crystal & space group & case & theory & remark & result \\
\hline
zinc-blende GaP & F-43m & O on P's site next to a vacancy of Ga, charge 0, spin 1, about C3v symmetry, nucleus: P with 3 Ga at 2.34 to 2.36 Å, with the most spin, mean of 3 alike & DD-PBE0 on HSE06 geometries & the isotropic part lacks core polarization & isotropic ³¹P hyperfine coupling constant 214 MHz; b(³¹P) (A∥ = a + 2b) 70.6 MHz \\
crystalline InGaZnO$_4$ (R3m) containing 7.7×10²⁰ cm⁻³ of substitutional Sc on 6.25% of the Zn positions & - & crystal with separate Ga and Zn layers, neutral dopants in a periodic supercell, undoped r2SCAN lattice parameters, without SOC & TASK on r2SCAN geometries & not checked against measurements & Fermi level relative to the conduction band minimum 0.904 eV \\
zirconium carbide (ZrC) & Fm$\bar{3}$m & manganese diffusing by the vacancy mechanism, at a Zr lattice site with a paired Zr vacancy, rich limits bounded by the pure elements or by spontaneously forming vacancies, no competing compounds included & optB86b-vdW on r2SCAN geometries & the same calculation in r2SCAN missed its lab check; a lower path may be missing; diffusion in real samples may be far faster & Q with thermal equilibrium vacancies (Zr-rich limit) 10.98 eV; Q with thermal equilibrium vacancies (C-rich limit) 9.79 eV \\
individual Os atom on the (111) surface of Rh & - & - & transition-state theory on PBEsol & the same calculation in r2SCAN+rVV10 missed its lab check on barriers; functionals disagree on its spin & Γ$_{hop}$ per path in the easiest direction at 25 °C 1.1e+06 s⁻¹; Γ$_{hop}$ per path in the easiest direction at 100 °C 2.1e+07 s⁻¹; Γ$_{hop}$ per path in the easiest direction at 250 °C 6.4e+08 s⁻¹; Γ$_{hop}$ per path in the easiest direction at 400 °C 4.3e+09 s⁻¹ \\